Calculated properties

r2SCAN+U run on triclinic NdO3V (P-1) finished: hole mass (at 20° from c) = 5.2 m_e, hole mass (at 21° from [110]) = 5.6 m_e, hole mass (along [1−10]) = 33 m_e
r2SCAN+U run on Ba2CuZnCr2F14 (C2/c) finished: hole mass (along b) = 31 m_e
DFT (r2SCAN) run on triclinic CuLu2O14S2Te2 (P-1) finished: hole mass (at 4° from c) = 12 m_e
DFT (r2SCAN) run on hexagonal Be3CsF9Zn (P-6c2) finished: hole mass (along c) = 9.2 m_e
r2SCAN+rVV10 run on triclinic C15H16ClNO2S (P-1) finished: hole mass (at 6° from b) = 15 m_e, hole mass (at 18° from [10−1]) = 35 m_e
DFT (r2SCAN) run on monoclinic titanium(IV) carbonate (P2_1/c) finished: hole mass (along b) = 1.6 m_e, hole mass (at 3° from a) = 2.7 m_e, hole mass (at 3° from the normal to the ab plane) = 3.8 m_e
r2SCAN+rVV10 run on orthorhombic BaCuGdTe3 (Cmcm) finished: hole mass (along a) = 0.29 m_e, hole mass (along c) = 0.84 m_e, hole mass (along b) = 0.87 m_e
r2SCAN+rVV10 run on Na2CdBr4 (Cmmm) finished: hole mass (along c) = 2.0 m_e, hole mass (along a) = 3.6 m_e, hole mass (along b) = 4.2 m_e